Simulation summary

Q: What does r2SCAN+D4 give for AuIrTe4 (P2/m)?
A: The density is 9.31 g/cm³, the energy above competing phases is -26 meV/atom and the states at Fermi level is 0.13 per eV per atom.

Task: estimate the DFT-r2SCAN result for LiPd4InGe (P4/mmm).
Answer: density 9.25 g/cm³, energy above competing phases 29 meV/atom, cohesive energy 4.02 eV/atom and states at Fermi level 0.21 per eV per atom

Task: estimate the DFT-r2SCAN result for KSn2 (P-3m1).
Answer: density 4.17 g/cm³, cohesive energy 2.68 eV/atom and states at Fermi level 0.46 per eV per atom

As measured, PdO2 (rutile, P42/mnm) has a density of 7.44 g/cm³ (powder, pycnometric).
Task: estimate the DFT-r2SCAN result for palladium(IV) oxide (PdO2) (Pa-3).
Answer: density 7.86 g/cm³, energy above competing phases 69 meV/atom, cohesive energy 3.64 eV/atom and states at Fermi level 0.43 per eV per atom

As measured, BiOF (P4/nmm) has a density of 9.1 g/cm³ (E0_1 type).
Q: What does vdW-DF-cx give for zavaritskite (BiOF) (P4/nmm)?
A: The density is 9.34 g/cm³ and the energy above competing phases is -34 meV/atom.

Q: What does DFT-r2SCAN give for BaPt2Cd2 (I4/mmm)?
A: The density is 10.49 g/cm³, the energy above competing phases is -7 meV/atom, the cohesive energy is 3.75 eV/atom and the states at Fermi level is 0.39 per eV per atom.

Task: estimate the r2SCAN+rVV10 result for BeSbHBO4(OH) (P1).
Answer: density 4.20 g/cm³, energy above competing phases 81 meV/atom and cohesive energy 5.07 eV/atom

Task: estimate the DFT-r2SCAN result for TaWAs2 (P-6m2).
Answer: density 12.75 g/cm³, energy above competing phases 159 meV/atom and states at Fermi level 0.49 per eV per atom

Measurements on As2S3 (phase not stated) find a density of 3.48 g/cm³ (specific gravity relative to water) and a cohesive energy of 3.32 eV per atom (heats of formation).
Q: What does r2SCAN+rVV10 give for diarsenic trisulfide (As2S3) (P21)?
A: The density is 3.27 g/cm³ and the cohesive energy is 3.23 eV/atom.

Q: What does DFT-r2SCAN give for Rb2SnO2 (P21/m)?
A: The density is 4.14 g/cm³, the energy above competing phases is 33 meV/atom and the cohesive energy is 3.55 eV/atom.

Task: estimate the DFT-r2SCAN result for TlUVO6 (P21/c).
Answer: density 6.39 g/cm³, energy above competing phases -10 meV/atom and cohesive energy 5.87 eV/atom

Task: estimate the DFT-r2SCAN result for CuGaAlSbTe2 (Imm2).
Answer: density 5.31 g/cm³, energy above competing phases 33 meV/atom and cohesive energy 3.23 eV/atom

Q: What does DFT-r2SCAN give for Sb16O21 (P-43m) (without spin polarization)?
A: The density is 5.13 g/cm³ and the cohesive energy is 4.02 eV/atom.

Q: What does DFT-r2SCAN give for BaCaTi2O6 (R3)?
A: The density is 4.99 g/cm³, the energy above competing phases is 44 meV/atom and the cohesive energy is 6.44 eV/atom.

Task: estimate the r2SCAN+U result for Li3UF6 (P4mm).
Answer: density 5.17 g/cm³ and energy above competing phases 96 meV/atom

Q: What does DFT-r2SCAN give for ThZr(CN2)N2 (P3m1)?
A: The density is 6.36 g/cm³, the energy above competing phases is 6 meV/atom and the cohesive energy is 6.78 eV/atom.

Task: estimate the r2SCAN+rVV10 result for ZnBe2I4Br2 (P-4n2).
Answer: density 4.33 g/cm³, energy above competing phases 8 meV/atom and cohesive energy 2.84 eV/atom

Q: What does DFT-r2SCAN give for NaLi2H3 (C2/m)?
A: The density is 1.10 g/cm³, the energy above competing phases is 42 meV/atom and the cohesive energy is 2.24 eV/atom.

Experiment gives TaH (phase not stated) a density of 15.1 g/cm³ (298 K).
Q: What does DFT-r2SCAN give for TaH (Cccm)?
A: The density is 14.79 g/cm³, the energy above competing phases is 7 meV/atom, the cohesive energy is 5.35 eV/atom and the states at Fermi level is 0.21 per eV per atom.

Task: estimate the r2SCAN+rVV10 result for BaCuH (R-3m).
Answer: density 5.05 g/cm³, energy above competing phases 104 meV/atom, cohesive energy 3.13 eV/atom and states at Fermi level 0.59 per eV per atom

Task: estimate the DFT-r2SCAN result for TiOsB (P-62m).
Answer: density 11.85 g/cm³, energy above competing phases 32 meV/atom, cohesive energy 7.13 eV/atom and states at Fermi level 0.22 per eV per atom

Task: estimate the vdW-DF3-opt2 result for Bi2CdTcO6 (R3).
Answer: density 8.62 g/cm³ and energy above competing phases 70 meV/atom

Task: estimate the r2SCAN+rVV10 result for RbSn2Br5 (I4/mcm).
Answer: density 4.71 g/cm³, energy above competing phases -17 meV/atom and cohesive energy 3.06 eV/atom

In experiments on AlB2 (P6/mmm), the density is 3.172 g/cm³.
Q: What does DFT-r2SCAN give for aluminium diboride (AlB2) (P6/mmm)?
A: The density is 3.17 g/cm³, the energy above competing phases is 18 meV/atom and the states at Fermi level is 0.12 per eV per atom.

Q: What does DFT-r2SCAN give for barium tellurite (BaTeO3) (R3m)?
A: The density is 5.98 g/cm³, the energy above competing phases is 110 meV/atom and the cohesive energy is 4.55 eV/atom.

Task: estimate the DFT-r2SCAN result for AcBiTe (I4/mmm).
Answer: density 8.73 g/cm³, energy above competing phases -75 meV/atom, cohesive energy 4.13 eV/atom and states at Fermi level 0.10 per eV per atom

Task: estimate the DFT-r2SCAN result for Pt2CuAu (R-3m).
Answer: density 18.00 g/cm³, energy above competing phases 33 meV/atom, cohesive energy 4.75 eV/atom and states at Fermi level 0.43 per eV per atom

In the lab, TiS2 (hexagonal, P-3m1) shows a density of 3.22 g/cm³.
Q: What does vdW-DF3-opt2 give for titanium(IV) sulfide (TiS2) (R-3m)?
A: The density is 3.20 g/cm³, the energy above competing phases is 15 meV/atom and the states at Fermi level is 0.13 per eV per atom.

Q: What does r2SCAN+rVV10 give for NaRaP (P63/mmc)?
A: The density is 5.14 g/cm³, the energy above competing phases is 34 meV/atom and the cohesive energy is 2.96 eV/atom.

Task: estimate the DFT-r2SCAN result for NaCaVO4 (P21) (without spin polarization).
Answer: density 2.84 g/cm³ and cohesive energy 5.50 eV/atom

Q: What does DFT-r2SCAN give for CuInZrO4 (R3m)?
A: The density is 5.39 g/cm³, the energy above competing phases is 327 meV/atom, the cohesive energy is 5.38 eV/atom and the states at Fermi level is 0.15 per eV per atom.

Q: What does DFT-r2SCAN give for MgSnN2 (Pna21)?
A: The density is 5.10 g/cm³, the energy above competing phases is -111 meV/atom and the cohesive energy is 4.14 eV/atom.